Computed values

compound, symmetry, case, theory, remark, result
decomposition of adsorbed SiH2Cl to adsorbed SiH2 and adsorbed Cl on the silicon-terminated (10-11) face of hexagonal MoSi2, -, -, RPBE//rev-vdW-DF2, not checked against measurements; a pose with a barely broken bond is lower, "reaction energy E_rxn, non-interacting separate adsorbates -0.40 eV"
amorphous-phase Si2N2O, -, "reaction Si-O + H2 → Si-H + H-O of one molecule with one Si-O bond, at one 1.63 Å bond picked for a low transition state, with the attacked Si bonded to 3 O and 1 N, and the leaving O to 2 Si at an angle of 120° to the bond, in the product", r²SCAN+rVV10, a learned potential made the glass; the attacked bond doesn't fully break, net atomic charge on the attacked Si (Bader) 3.10 e; Bader charge on the leaving O atom -1.56 e; net Bader charge on the reacting molecule's attacking H -0.65 e; QTAIM charge of the transferred H atom 0.68 e
monoclinic hafnium oxide, "P21/c, monoclinic", "Al_Hf–N_O center, charge -1, spin 1/2, on the O site with 3 Hf at a mean 2.08 Å, about C1 symmetry, nucleus: O with 3 Hf at 2.04 to 2.14 Å, 2.81 Å from the atom with the most spin", HSE06 hybrid DFT, this charge is never the stable one, integrated p spin density inside the atomic PAW sphere 0.024 electrons
"Rh(111)/W(110)/Rh(111) heterostructure (fcc/bcc/fcc, 2 atomic planes of W)", -, "listed from the bottom up, matched at 6:5:6 surface cells, strained by up to 2.6%, each crystal's close-packed rows turned from the last one's by 19° then 19°, the two leads aligned", LAK + Landauer transport, the same calculation in r2SCAN missed its lab check on sharp joins of pure metals; an idealized interface, specific resistance 1.45 fΩ m²; average electron reflection coefficient 76.6 %; specific Landauer conductance (per unit area) 0.5277 ×10¹⁵ S/m²